Computed values

Ni9Ge (space group #65), double counting: fixed, bands: pbesol, kelvin: 600
functional: PBEsol+DMFT at 600 K with a fixed double counting
magnetic-ion contribution to the states at the poorer edge of the DMFT gap (0 if there is no gap or a wide band sets it): 0.00 %